TASK on r2SCAN geometries gives P-4m2 Si<sub>3</sub>Ge with 1.9×10²⁰ Bi atoms/cm³ occupying 0.521% of the Si positions (ordered alloy host, neutral periodic dopants, site surrounded by 2 Si and 2 Ge, undoped r2SCAN lattice kept, Wyckoff site symmetry mm2, no SOC) (remark: the same calculation in HSE06 missed its lab check; another form is close in energy, and other methods may prefer it; the sampled k-points may miss some valleys) an optical effective mass for the same electron doping modelled by a uniform neutralising background instead of dopants of 0.445 m_0 and a Drude plasma frequency of the pristine host with the same electron concentration and a uniform compensating background of 0.764 eV. r2SCAN on r2SCAN+rVV10 geometries predicts that 2H-MoSe<sub>2</sub> (space group P63/mmc) doped with 2.0×10²¹ cm⁻³ iodine occupying 6.25% of the selenium sites (bulk layered material, ordered neutral dopants, lattice constants fixed at pristine r2SCAN+rVV10 values, SOC neglected) (remark: the same calculation in HSE06 missed its lab check; the sampled k-points may miss some valleys) has an optical effective mass for the same electron doping modelled by a uniform neutralising background instead of dopants of 0.773 m_0 and a Drude plasma frequency of the pristine host with the same electron concentration and a uniform compensating background of 1.90 eV. r2SCAN gives 3C-SiC (F-43m) with Se on 3.12% of the C sites (1.5×10²¹ cm⁻³) (periodic array of neutral dopants, at the undoped r2SCAN lattice, no spin-orbit coupling) (remark: the same calculation in HSE06 missed its lab check) an optical effective mass of the undoped host in the rigid-band approximation at the same electron concentration of 0.413 m_0 and an unscreened ħω_p (undoped host, rigid bands, same electron concentration) of 3.18 eV. LAK on r2SCAN geometries gives AlSb:Te (F-43m, [Te] = 1.1×10²¹ cm⁻³, 6.25% of the Sb sublattice) (periodic doping, neutral charge state, lattice vectors held at pristine r2SCAN+rVV10 values, SOC off) (remark: the same calculation in HSE06 missed its lab check; the sampled k-points may miss some valleys) an optical effective mass for the same electron doping modelled by a uniform neutralising background instead of dopants of 0.414 m_0 and a Drude plasma frequency of the pristine host with the same electron concentration and a uniform compensating background of 1.89 eV. r2SCAN predicts that 4H-SiC (space group P6₃mc) in which Be replaces 2.78% of the Si atoms (1.3×10²¹ cm⁻³) (neutral impurity under periodic boundary conditions, hexagonal-layer site surrounded by 4 C, site-symmetry group 3m, cell held at the undoped r2SCAN lattice, without spin-orbit coupling) (remark: the same calculation in HSE06 missed its lab check; another form is close in energy, and other methods may prefer it) has a rigid-band m*<sub>opt</sub> of the dopant-free host at matched hole concentration of 1.13 m_0 and a bare plasma energy for the same number of holes in the rigid bands of the undoped host of 1.81 eV. r2SCAN predicts that S-doped AlAs (F-43m, 6.8×10²⁰ cm⁻³, 3.12% of As sites substituted) (periodically repeated neutral dopants, lattice constants fixed at the undoped r2SCAN values, no SOC) (remark: the same calculation in HSE06 missed its lab check) has an optical effective mass of the undoped host in the rigid-band approximation at the same electron concentration of 0.409 m_0 and an unscreened ħω_p (undoped host, rigid bands, same electron concentration) of 1.52 eV. HSE06 on r2SCAN geometries gives AlSb (F-43m) with Zn on 3.12% of the Al sites (5.4×10²⁰ cm⁻³) (periodic array of neutral dopants, at the undoped r2SCAN+rVV10 lattice, no spin-orbit coupling) (remark: this method missed its lab check) a rigid-band m*<sub>opt</sub> of the dopant-free host at matched hole concentration of 0.413 m_0 and a bare plasma energy for the same number of holes in the rigid bands of the undoped host of 1.34 eV. r2SCAN on r2SCAN+rVV10 geometries gives HfS<sub>2</sub> (P-3m1) with 2.08% of the S sites occupied by Br (6.2×10²⁰ cm⁻³) (bulk layered material, ordered neutral dopants, lattice constants fixed at pristine r2SCAN+rVV10 values, SOC neglected) (remark: the same calculation in HSE06 missed its lab check) an optical effective mass of the undoped host in the rigid-band approximation at the same electron concentration of 0.698 m_0 and an unscreened ħω_p (undoped host, rigid bands, same electron concentration) of 1.11 eV. HSE06 on r2SCAN geometries gives GaP (F-43m) with Si on 6.25% of the Ga sites (1.5×10²¹ cm⁻³) (periodic array of neutral dopants, at the undoped r2SCAN lattice, no spin-orbit coupling) (remark: this method missed its lab check) an optical effective mass of the undoped host in the rigid-band approximation at the same electron concentration of 0.411 m_0 and an unscreened ħω_p (undoped host, rigid bands, same electron concentration) of 2.28 eV.